{"compound": "Au2Br5Li", "space_group": "P1", "method": "r²SCAN+rVV10", "m_e* [m₀]": 1.90}
{"compound": "CaO6SbSr2", "space_group": "C2/m", "method": "r2SCAN meta-GGA", "d(log moment)/d(log volume)": 0.19, "inverse volume compressibility [GPa]": 110}
{"compound": "FePt12Sn3", "space_group": "P4/mmm", "method": "r2SCAN meta-GGA", "number of electrons in occupied 3d states per Fe atom": 6.3, "Fe 3d-band center vs. E_F (occupied states) [eV]": -4.51, "number of electrons in occupied 5d states per Pt atom": 9.0, "Pt 5d-band center vs. E_F (occupied states) [eV]": -3.51, "number of electrons in occupied 5s states per Sn atom": 1.4, "Sn 5s-band center vs. E_F (occupied states) [eV]": -8.26}
{"compound": "Ba2Ge", "space_group": "Pnma", "method": "r²SCAN + SOC", "energy separation of the spin-split valence bands [meV]": 0.00, "valence-band linear Rashba/Dresselhaus spin-splitting coefficient [eV Å]": 0.00, "spin splitting of the conduction band [meV]": 0.00, "spin-splitting parameter α of the conduction band [eV Å]": 0.00}